Computed values

Formula  Symmetry  Method  Cell volume per atom [Å3/atom]
Sn3SiO8  R-3  SCAN  10.0
GeZrCSn  No. 156  PET-OMat-S (machine-learned potential)  20.2